ordered Si0.5Ge2.5N4 (Pm), bismuth substitutional on germanium (BiGe) (site 5 of 5), 1 in every 10 substituted by LDA (remark: doubtful) -> net μ_spin per cell 0.132 Bohr magnetons, maximum site-projected spin moment 0.029 Bohr magnetons
hafnium nitride chloride (HfNCl) (R-3m), oxygen substitutional on chlorine (OCl), with 25% oxygen and +1.6% equibiaxial strain parallel to (0001) in the ordered crystal's frame by r2SCAN+rVV10 -> net μ_spin per cell 1 Bohr magnetons, maximum site-projected spin moment 0.333 Bohr magnetons
ilmenite nickel titanate (R-3), gallium substitutional on nickel (GaNi), 1 in every 8 substituted by LDA+U -> net μ_spin per cell 13 Bohr magnetons, maximum site-projected spin moment 1.670 Bohr magnetons
InGaZnO4 (R3m), neutral Zn vacancy, 28-atom cell by PBE -> net μ_spin per cell 2 Bohr magnetons, maximum site-projected spin moment 0.386 Bohr magnetons
GaAlO3 (R32), germanium substitutional on gallium (GeGa), Ge doping level: 25% by PBEsol (remark: doubtful: the moment doesn't fit the electron count, so bands are partly filled on this k-mesh) -> net μ_spin per cell 0.706 Bohr magnetons, maximum site-projected spin moment 0.244 Bohr magnetons
Li5CuO2S (P4/mmm), neutral S-on-Cu antisite, 36-atom cell by AM05 -> net μ_spin per cell 1 Bohr magnetons, maximum site-projected spin moment 0.503 Bohr magnetons
β-silicon nitride (P63/m), neutral native nitrogen interstitial (N_i), 28-atom supercell by PBEsol -> net μ_spin per cell 1 Bohr magnetons, maximum site-projected spin moment 0.462 Bohr magnetons
GeSiO4 (P-421m), neutral Si vacancy, 24-atom cell by PBEsol (remark: doubtful: the moment doesn't fit the electron count, so bands are partly filled on this k-mesh) -> net μ_spin per cell 3.654 Bohr magnetons, maximum site-projected spin moment 0.484 Bohr magnetons
stishovite (silica), fluorine substitutional on oxygen (FO), F doping level: 25% by PBEsol (remark: doubtful) -> net μ_spin per cell 0.200 Bohr magnetons, maximum site-projected spin moment 0.052 Bohr magnetons
cubic perovskite potassium manganese fluoride, iron substitutional on manganese (FeMn), 1 in every 8 substituted by PBEsol -> net μ_spin per cell 1 Bohr magnetons, maximum site-projected spin moment 4.366 Bohr magnetons
ordered W0.5Mo0.5S1.5Se0.5 (P3m1), neutral tungsten vacancy (VW) (site 1 of 2), 36-atom supercell by PBE+D3(BJ) (remark: doubtful) -> net μ_spin per cell 0.189 Bohr magnetons, maximum site-projected spin moment 0.019 Bohr magnetons
cubic strontium chloride, neutral strontium vacancy (VSr), 24-atom supercell by PBE+D3 -> net μ_spin per cell 1.915 Bohr magnetons, maximum site-projected spin moment 0.178 Bohr magnetons